Computed values

TaN(100) (cubic, clean, distorted), Ge atom (in Cl2Ge; bonded to 2 Cl, and to Ta of the surface) of reacted GeCl4 (split into Cl2Ge (on Ta) and 2 × Cl (on Ta)), adsorbed at a surface density of 0.65 × 10¹⁴ per cm² by RPBE ΔSCF on r2SCAN+rVV10 geometries (remark: not checked against measurements; the thin slab distorts; the surface is metastable, as it has a lower form; the slab is probably too thin, so it may be 0.4 eV off; a 3p hole stands in for the 3d one; other products may be lower) => XPS chemical shift of Ge 3d5/2 vs. Ge bonded to 4 Cl in GeCl4(g) (adsorbate-free surface work function added) -6.46 eV
clean TiN(100), Ge atom (bonded to 4 Cl) of intact adsorbed GeCl4, adsorbed at a surface density of 0.86 × 10¹⁴ per cm² by r2SCAN ΔSCF on r2SCAN+rVV10 geometries (remark: not checked against measurements; partly dissociated, with a bond stretched by over 18%; a 3p hole stands in for the 3d one) => XPS chemical shift of Ge 3d5/2 vs. Ge bonded to 4 Cl in GeCl4(g) (adsorbate-free surface work function added) -5.94 eV, Ge 3d5/2 binding-energy shift excluding final-state relaxation, with the pre-adsorption surface work function added (reference: Ge bonded to 4 Cl in gas-phase GeCl4) -3.10 eV, final-state (FS) term of the Ge 3d5/2 CLS (ref. Ge bound to 4 Cl in GeCl4 gas, adsorbate-free surface WF added) -2.84 eV
bare Ir(111) surface, Ge atom (bonded to 4 Cl, and to Ir of the surface) of intact adsorbed GeCl4, adsorbed at a surface density of 0.98 × 10¹⁴ per cm² by r2SCAN ΔSCF on r2SCAN+rVV10 geometries (remark: not checked against measurements; partly dissociated, with a bond stretched by over 18%; a 3p hole stands in for the 3d one; at best metastable, as a reacted form is lower) => XPS chemical shift of Ge 3d5/2 vs. Ge bonded to 4 Cl in GeCl4(g) (adsorbate-free surface work function added) -3.64 eV, Ge 3d5/2 binding-energy shift excluding final-state relaxation, with the pre-adsorption surface work function added (reference: Ge bonded to 4 Cl in gas-phase GeCl4) -0.70 eV, final-state (FS) term of the Ge 3d5/2 CLS (ref. Ge bound to 4 Cl in GeCl4 gas, adsorbate-free surface WF added) -2.94 eV
bare Pt(111) surface, Ge atom (in GeH3; bonded to 3 H, and to Pt of the surface) of the adsorbed product of the step GeH4 → GeH3* + H*, adsorbed at a surface density of 0.94 × 10¹⁴ per cm² by RPBE ΔSCF on r2SCAN+rVV10 geometries (remark: not checked against measurements; the program warned about the relaxation's electronic state; a 3p hole stands in for the 3d one; the product may have lower forms) => XPS chemical shift of Ge 3d5/2 vs. Ge bonded to 4 H in GeH4(g) (adsorbate-free surface work function added) -2.38 eV